Simulation summary

the gas-phase reaction BMe2(StBu) → BMe2(SH) + Me2C=CH2 was studied in transition-state theory on PBE0-D3(BJ) (remark: not checked against measurements), where its log10 of the high-pressure-limit rate constant in s⁻¹ at 200 °C equals -10.8, its log10 of the high-pressure-limit rate constant in s⁻¹ at 300 °C equals -6.4 and its log10 of the high-pressure-limit rate constant in s⁻¹ at 400 °C equals -3.3.

Sm-doped, O-deficient tetragonal HfO$_2$ (P42/nmc) with Sm on 12.5% of cation sites and compensating vacancies on 3.12% of O sites (zero stress, one Hf$_{28}$Sm$_4$O$_{62}$ special quasirandom structure (SQS)) was studied in DFT (PBEsol) (remark: not checked against measurements; the tetragonal cell is distorted, and is tetragonal only on average; nearer to cubic than to tetragonal), where its min(a$_{pc}$, b$_{pc}$, c$_{pc}$) equals 5.110 Å, its intermediate pseudocubic lattice parameter equals 5.128 Å and its pseudocubic long-axis length equals 5.128 Å.

Within DD-r2SCAN, B$_{i}$ in zinc blende SiGe (chemically ordered alloy, total spin moment of 1 μ_B in the 0 charge state and 0 μ_B in the -1 charge state, with the -1 state in a metastable geometry) (remark: one charge is never the lowest (negative U); a lower electronic state was found; such values missed their lab check) is found to have a full width at half maximum of the emission band at 0 K for hole capture at charge -1 of 0.12 eV.

The etch step *Sr + *OH + HCl(g) → *Sr-Cl + H2O(g) (HCl turning OH into H2O, with its Cl going to Sr; once the site has reacted with 1 HCl) on bare SrO-terminated tetragonal SrTiO$_3$(001) (1.21 nm² slab cell) was studied in HSE06-D3(BJ)//r2SCAN+rVV10 (remark: not checked against measurements; a barrierless path may exist; a higher saddle may lie on the way; the saddle covers only a later part of the step), where its activation energy from the adsorbed state equals 0.25 eV, its energy of the TS referenced to the separated reactants equals -0.47 eV and its overall barrier including desorption (largest rise from any state to a later one) equals 1.04 eV.

the reaction Ta(NH3)F2* → Ta(NH2)(HF)F* on N-terminated ε-TaN(10-11) was studied in rev-vdW-DF2 (remark: this method puts whole depositions too far uphill), where its reaction energy with each species adsorbed separately equals 1.20 eV.

trivalent Si center back-bonded to two N atoms and one O atom near the Si(001)/Si$_4$O$_5$N$_2$ interface (1.9 Å into the amorphous Si4O5N2 from interface 1, total charge 0, reaction: Si-H + NH3 → Si-NH2 + H2) was studied in r2SCAN+rVV10 (remark: one path at one site in one model; an end point may not be fully relaxed; the path dips below its start; not checked against measurements), where its total-energy change from initial to final state equals -0.12 eV.

Mg/Ta co-substituted wurtzite AlN with cation-site fractions of 4.17% Mg and 2.08% Ta (σ = 0, Al$_{45}$Mg$_2$TaN$_{48}$ SQS (one configuration), homogeneous P reversal, wurtzite → h-BN-like → inverted wurtzite) was studied in r2SCAN+rVV10, where its saddle-point volume per cation site equals 19.92 Å^3, its c/a ratio in the transition-state geometry equals 1.307 and its calculated band gap (at the transition state) equals 2.45 eV.

N$_{As}$ in aluminum arsenide (charge-neutral) was studied in PBEsol (partly with r2SCAN force constants) + T-matrix and Boltzmann transport (remark: the same calculation in r2SCAN missed its lab check), where its defect density threshold for 10% suppression of κ$_{ph}$ at T = 300 K equals 8.7e+18 cm⁻³ and its defect density threshold for 50% suppression of κ$_{ph}$ at T = 300 K equals 1.4e+20 cm⁻³.

Within vdW-DF2, Si(nPr)Cl3 adsorbed on TiN(111), with a full layer of O in the places of the next N, and H on one O in three (molecular adsorption, coverage 1.08 nm⁻²) (remark: not checked against measurements; an idealized termination) is found to have an E$_{ads}$ (negative for stable adsorption) of -0.70 eV.

Within rev-vdW-DF2, CCHCHCHC* → CCHCCHC* + H* on Ni(111) (remark: not checked against measurements) is found to have a reaction energy with each species adsorbed separately of 0.67 eV.

[Zn(H$_2$O)$_6$]²⁺ + C$_6$H$_5$O$_3$⁻ = [Zn(C$_6$H$_5$O$_3$)(H$_2$O)$_4$]⁺ + 2 H$_2$O (aqueous) (ligand, in any protonation state: maltolate) was studied in ωB97M-V/SMD//B3LYP-D4 with 12 explicit outer waters (remark: this method missed its lab check; the method's mean absolute error on like measurements is 1.8 log units; a structure keeps a stray imaginary mode), where its log10 of the complex formation constant at 25 °C equals 8.5 and its standard Gibbs free energy change for the reaction at 25 °C equals -48.5 kJ/mol.

the gas-phase reaction Y(C5Me5)3 → Y(C5Me5)2 + C5Me5 was studied in PBE0-D3(BJ) (remark: not checked against measurements), where its bond-breaking enthalpy at 298 K equals 201.2 kJ/mol and its entropy of reaction at 298 K and 1 bar equals 277 J/(mol K).

An O atom (bonded to 1 In, 1 Ga and 2 Zn; 2.92 Å from the defect) at an O vacancy (charge 0; the missing O was bonded to 2 Ga and 1 Zn; nearest metals Zn at 1.6 Å, Ga at 1.8 Å, Ga at 1.8 Å, Zn at 3.2 Å and In at 3.4 Å) in a-InGaZnO$_4$ model prepared by cooling at 270 K/ps was studied in LAK on r2SCAN geometries (remark: such values missed their lab check; a learned potential made the glass), where its ¹⁷O quadrupole coupling constant (C_Q) equals -2.39 MHz.

Within DFT (PBEsol), Ta$_{i}$ in cobalt disilicide (space group Fm$\bar{3}$m) (remark: not checked against measurements) is found to have a ΔE$_f$ relative to the most stable Ta site (Co-rich limit set by E$_f$ = 0 for a native defect) of 0.00 eV, a ΔE$_f$ relative to the most stable Ta site (Si-rich limit set by E$_f$ = 0 for a native defect) of 0.00 eV and a formation energy relative to the most stable Ta site, at the midpoint of the chemical potential range of 0.00 eV.

Within hybrid DFT (HSE06), LuRu3B2 (space group P6/mmm) (r2SCAN structure) is found to have a ρ₀λ product along a (constant mean free path approximation) of 12.7 ×10⁻¹⁶ Ω m², a (ρ₀λ)_c, constant mean free path of 7.52 ×10⁻¹⁶ Ω m² and a product of bulk resistivity and electron mean free path ρ$_{0λ}$ (constant λ, conductivity averaged over directions) of 10.3 ×10⁻¹⁶ Ω m².

Within r2SCAN-D4//ωB97X-D3(BJ), the gas-phase dissociative ionization e⁻ + AsH(OMe) → AsH + OCH3⁺ (rearranged) + 2 e⁻ (remark: not checked against measurements) is found to have a 0 K thermochemical threshold energy of 10.09 eV.

Within RPBE, Ir6 cluster on Ti(0001) (most stable configuration found, no reaction with the surface) (remark: the same calculation in r2SCAN+rVV10 missed its lab check; a larger cell may hold a lower, longer shape; the slab's magnetism may be an artefact) is found to have a dissociation energy for loss of one atom as an isolated adatom of -0.06 eV.

the reaction MoO2Br2(g) + 5/3 Si3H8(g) → MoSi2(s) + SiBr2(g) + 2 SiO(g) + 20/3 H2(g) was studied in rev-vdW-DF2 (remark: this method missed its lab check, putting depositions too far uphill), where its reaction energy without zero-point or thermal corrections equals 0.95 eV, its reaction free energy ΔG(T = 200 °C, p$_i$ = 1 bar for each gas) equals -3.14 eV, its reaction free energy ΔG(T = 300 °C, p$_i$ = 1 bar for each gas) equals -3.91 eV and its reaction free energy ΔG(T = 400 °C, p$_i$ = 1 bar for each gas) equals -4.68 eV.

one molybdenum atom on free-standing graphene with a six-atom hole (one ring) whose 6 rim atoms each carry one hydrogen atom was studied in HSE06+rVV10 on r2SCAN+rVV10 geometries (remark: the same calculation in r2SCAN+rVV10 missed its lab check; a lower state that displaces an atom of the sheet isn't counted), where its E$_b$ at the lowest-energy site, relative to the free atom (positive = bound) equals 0.59 eV and its lowest-energy-site energy with respect to an adatom on the pristine monolayer equals -0.32 eV.

Within a mean-field microkinetic model on rev-vdW-DF2 (worse than guessing on published processes), thermal (plasma-free) ALD of Rh on Rh(111), RhH(CO)$_4$ + H$_2$O$_2$ chemistry (doses: 10 Pa for 2 s then 100 Pa for 10 s, with 5 s purges) (remark: this model missed its lab check; the model has no sink for the precursor's carbon, so any that stays limits growth; unlimited, CVD-like growth from an endless supply of gas) is found to have a net per-cycle Rh growth at 100 °C of 9.9 atoms/nm², a net per-cycle Rh growth at 200 °C of 5200 atoms/nm², a net per-cycle Rh growth at 300 °C of 150000 atoms/nm² and a net per-cycle Rh growth at 400 °C of 140000 atoms/nm².

the aqueous [RhCl5(H2O)]²⁻ ion (octahedral, singlet) was studied in ωB97M-V/SMD//B3LYP-D4 with no outer waters, where its highest occupied orbital eigenvalue ε$_H$ equals -8.944 eV, its LUMO level (possibly a diffuse orbital) equals 0.049 eV, its Gibbs energy of solvation in a continuum solvent equals -727.0 kJ/mol and its μ about the COM equals 7.54 D.

the reaction CH2CHCH2O* → CH2CHCH2* + O* on Ru(0001) was studied in optB88-vdW//rev-vdW-DF2 (remark: not checked against measurements), where its reaction energy with each species adsorbed separately equals -0.90 eV.

Within hybrid DFT (HSE06), Pb$_{Ga}$ in gallium nitride (most favourable atomic arrangement for each defect charge) (remark: not checked against measurements) is found to have a change in charged-state formation energy at E$_F$ = VBM, q = -1, hydrostatic ΔV/V = -1.5% of 311 meV, a change in charged-state formation energy at E$_F$ = VBM, q = -1, hydrostatic ΔV/V = +1.5% of -310 meV, a formation enthalpy change of the defect in charge state -1 with -2% equibiaxial strain in the (001) plane, Fermi energy at the valence-band edge of 462 meV, a formation enthalpy change of the defect in charge state -1 with +2% equibiaxial strain in the (001) plane, Fermi energy at the valence-band edge of -706 meV, a ΔE$_f$ (q = -1, E$_F$ = E$_{VBM}$) at -1% strain under uniaxial stress along [100] of 47 meV and a ΔE$_f$ (q = -1, E$_F$ = E$_{VBM}$) at +1% strain under uniaxial stress along [100] of -132 meV.

Within HSE06 (partly with r2SCAN force constants) + T-matrix and Boltzmann transport, B$_{Si}$ in beta-silicon nitride (defect charge -1, concentration 1e20 cm⁻³, carrier-phonon scattering not included) (remark: the same calculation in r2SCAN missed its lab check on dopants that give free carriers; the defect's scattering is probably a little low; this method makes the pure crystal's conductivity far too high) is found to have an average inverse relaxation time for phonon-defect scattering at 2 THz of 0.092 ns⁻¹, an average inverse relaxation time for phonon-defect scattering at 3 THz of 0.76 ns⁻¹, an average inverse relaxation time for phonon-defect scattering at 4 THz of 1.6 ns⁻¹, an average inverse relaxation time for phonon-defect scattering at 6 THz of 6.9 ns⁻¹, an average inverse relaxation time for phonon-defect scattering at 8 THz of 25 ns⁻¹ and an average inverse relaxation time for phonon-defect scattering at 12 THz of 51 ns⁻¹.

Within r2SCAN+rVV10//rev-vdW-DF2, CH$_3$CH(CH$_3$)CH(CH$_3$)CH$_3$/RuAl(100) (Al-terminated) (remark: the same calculation in rev-vdW-DF2 missed its lab check) is found to have an adsorption energy (negative values indicate binding) of -0.51 eV and a formation energy relative to CH$_4$(g) and H$_2$(g) of 3.08 eV.

Within scalar-relativistic r2SCAN, the argon–silver neutral-atom pair in isolation (lowest electronic state found, unrestricted calculation) is found to have a ⟨S²⟩(R = 2 Å) of 0.75, a ⟨S²⟩(R = 2.2 Å) of 0.75, a ⟨S²⟩(R = 2.4 Å) of 0.75, a ⟨S²⟩(R = 2.6 Å) of 0.75, a ⟨S²⟩(R = 2.8 Å) of 0.75 and a ⟨S²⟩(R = 3 Å) of 0.75.

wurtzite ZnO alloyed with Be at 33.3% of the cation sites (zero stress, one Zn$_{32}$Be$_{16}$O$_{48}$ special quasirandom structure (SQS)) was studied in DFT (r2SCAN) (remark: the same calculation in r2SCAN+rVV10 missed its lab check), where its ordinary component of the high-frequency dielectric tensor, E ⊥ c equals 3.73 and its out-of-plane optical dielectric constant (parallel to c) equals 3.80.

C$_{O}$-V$_{O}$ in HZO (space group Pc) (polar orthorhombic phase, Hf and Zr in alternate (001) planes, charge 0, on the O site with 2 Zr at 2.03 to 2.16 Å and 1 Hf at 2.13 Å and the O site with 2 Zr at 2.04 to 2.16 Å and 1 Hf at 2.13 Å, atom: C with 2 Zr at 2.11 to 2.18 Å, 2 Hf at 2.20 to 2.32 Å and 2 O at 2.63 to 2.67 Å, part of the defect) was studied in HSE06 ΔSCF on r2SCAN geometries (remark: such values missed their lab check), where its ΔE$_B$(C 1s) relative to C_O (q = -2) equals 1.20 eV.

Within PBEsol on r2SCAN+rVV10 geometries, NaCl-type MgO with 1 Ca substituted for Mg per 16 formula units (stress-free, space group Im-3m, pseudocubic axes a ≤ b ≤ c) (remark: this method missed its lab check) is found to have an optical relative permittivity parallel to a of 3.24, an electronic dielectric constant ε$_∞$ along b of 3.24 and a cc component of the high-frequency dielectric tensor ε$_∞$ of 3.24.

gaseous RhH(CO)2⁻ (doublet, anion of: dicarbonylhydridorhodium) was studied in ωB97X-D3(BJ), where its rhodium–hydrogen distance equals 1.694 Å, its minimum Rh–C distance between central atom and ligand equals 1.826 Å, its longest Rh–C distance from the central atom to a ligand equals 1.881 Å, its C–Rh–C angle equals 101 °, its smallest angle subtended at rhodium by its carbon and hydrogen neighbours equals 93 ° and its largest carbon–rhodium–hydrogen bond angle equals 166 °.

Within ωB97M-V//ωB97X-D3(BJ), the reaction AsBr3⁺(g) → AsBr2⁺(g) + Br(g) (remark: not checked against measurements) is found to have a reaction energy for dissociation at 0 K of 1.09 eV.

Within transition-state theory with Eckart tunneling on PW6B95-D3(BJ)//ωB97X-D3(BJ), the bimolecular gas-phase insertion step SiH$_2$ + SiHCl$_3$ → SiH$_2$ClSiHCl$_2$ (remark: the same calculation in ωB97M-V missed its lab check on rates; overstated, as the saddle lies below the reactants; may be far slower at low pressure) is found to have a log10 of the high-pressure-limit rate constant (cm³ molecule⁻¹ s⁻¹) at 100 °C of -9.8, a log10 of the high-pressure-limit rate constant (cm³ molecule⁻¹ s⁻¹) at 200 °C of -10.4, a log10 of the high-pressure-limit rate constant (cm³ molecule⁻¹ s⁻¹) at 300 °C of -10.8 and a log10 of the high-pressure-limit rate constant (cm³ molecule⁻¹ s⁻¹) at 400 °C of -11.2.